DD-PBE0 predicts that an interstitial N2 molecule in amorphous In-Ga-Zn oxide (In:Ga:Zn = 2:2:1) (at a site beside a void where it rests at charge 0 as an N2 molecule, with N bonded to no metal, and N bonded to no metal, Fermi level at the conduction band minimum, against N2 gas) (remark: a learned potential made the glass; not checked against measurements; without dispersion; one site in one model) has a formation energy (charge 0) of 1.43 eV.
HSE06 (relaxed in HSE06) gives the O-site Cl dopant in amorphous InGaZnO (In/Ga/Zn = 10/1/1) (at an O site originally bonded to Ga at 1.86 Å, In at 2.18 Å, In at 2.24 Å, In at 2.28 Å, Fermi level at the conduction band minimum, against ½Cl2 and ½O2) (remark: a learned potential made the glass; not checked against measurements; one site in one model; includes a lasting rearrangement of the glass; the glass itself moved as HSE06 relaxed it) a formation energy (charge +1) of 1.83 eV.
RPBE//rev-vdW-DF2 predicts that Ti(NH)Br3 adsorbed on N/Ti-terminated TiN(100) (remark: the same calculation in rev-vdW-DF2 missed its lab check) has a formation energy (against Ti(s), HBr(g), NH3(g) and H2(g)) of -5.61 eV.
optB88-vdW//rev-vdW-DF2 predicts that SiH2F on Ni/Si-terminated NiSi(111) (remark: the same calculation in rev-vdW-DF2 missed its lab check) has a formation energy (against HF(g), SiH4(g) and H2(g)) of -2.05 eV.
rev-vdW-DF2 gives Ru(Me-amd)2(CO) adsorbed on Ru/Si-terminated CsCl-type RuSi(110) (Me-amd: N,N'-dimethylacetamidinate) (remark: this method missed its lab check) a formation energy (against Ru(s), CH4(g), NH3(g), H2O(g) and H2(g)) of 8.34 eV.
rev-vdW-DF2 gives cyclo[CCHCHCHCH] adsorbed on Si-terminated C49-TiSi2(021) (axes a < c < b) (remark: this method missed its lab check) a formation energy (against CH4(g) and H2(g)) of 5.45 eV.
rev-vdW-DF2 predicts that Pt(MeCp)(CH2)(CH3)2 adsorbed on Si-terminated PtSi(011) (axes b < a < c) (remark: this method missed its lab check) has a formation energy (against Pt(s), CH4(g) and H2(g)) of 7.57 eV.
optB88-vdW//rev-vdW-DF2 gives adsorbed Cu(CH3CH(CH3)NC(CH3)NC(CH3)CH3) on Cu(111) (remark: the same calculation in rev-vdW-DF2 missed its lab check) a formation energy (against Cu(s), CH4(g), NH3(g) and H2(g)) of 6.49 eV.
optB88-vdW//rev-vdW-DF2 predicts that atomic O adsorbed on Rh(111) precovered with 7.9 O per nm² (1.01 nm² cell) (remark: the same calculation in rev-vdW-DF2 missed its lab check on clean surfaces) has a formation energy (against H2O(g) and H2(g)) of 1.28 eV and a change in adsorption energy from the clean surface (positive if weaker) of 1.13 eV.
r2SCAN+rVV10//rev-vdW-DF2 gives CH3CC/RhSi(011) (MnP-type, Si-terminated, axes b < a < c) (remark: the same calculation in rev-vdW-DF2 missed its lab check) a formation energy (against CH4(g) and H2(g)) of 3.96 eV.
RPBE//rev-vdW-DF2 predicts that Ir(CH3C(O)CC(CH3)O)(CO)2 adsorbed on Ir(111) precovered with 5.0 O per nm² (1.61 nm² cell) (remark: the same calculation in rev-vdW-DF2 missed its lab check on clean surfaces) has a formation energy (against Ir(s), CH4(g), H2O(g) and H2(g)) of 10.46 eV and a change in adsorption energy from the clean surface (positive if weaker) of 0.37 eV.
RPBE//rev-vdW-DF2 predicts that RuHF4 adsorbed on Ru(0001) (remark: the same calculation in rev-vdW-DF2 missed its lab check) has a formation energy (against Ru(s), HF(g) and H2(g)) of 0.91 eV.
DFT-HSE06 gives an O vacancy near the (1-100)-oriented 4H-SiC/SiO2 interface (1.2 Å into the amorphous SiO2 from interface 2, at a site bonded to 2 Si, Fermi level at the VBM of 4H-SiC, against O2 molecules) (remark: one site in one model; not checked against measurements) a formation energy (charge +2) of 5.48 eV, a formation energy (charge +1) of 5.71 eV and a formation energy (charge 0) of 5.77 eV.
DFT-r2SCAN gives F interstitial in an amorphous In-Ga mixed oxide (In:Ga = 1:1 by moles of metal) (at a site where it rests at charge -1 as a fluoride ion, with F bonded to In at 2.22 Å, In at 2.35 Å, In at 2.53 Å, Fermi level at the conduction band minimum, against ½F2) (remark: a learned potential made the glass; not checked against measurements; one site in one model) a formation energy (charge -1) of -2.79 eV.
HSE06 (relaxed in HSE06) predicts that F occupying the oxygen site in a-InGaZnO4 cooled from the melt at 3 K/ps (at an O site originally bonded to Zn at 1.99 Å, In at 2.03 Å, In at 2.05 Å, Fermi level at the conduction band minimum, against ½F2 and ½O2) (remark: a learned potential made the glass; not checked against measurements; one site in one model; the ion has left its site, so it's more like an interstitial near a neutral vacancy) has a formation energy (charge -1) of 0.23 eV.
r2SCAN+rVV10//rev-vdW-DF2 gives Cu(CH3NC(CH3)NCH2) adsorbed on Al-terminated θ-CuAl2(001) (remark: the same calculation in rev-vdW-DF2 missed its lab check; some starts fell apart, so it may be short-lived) a formation energy (against Cu(s), CH4(g), NH3(g) and H2(g)) of 4.02 eV.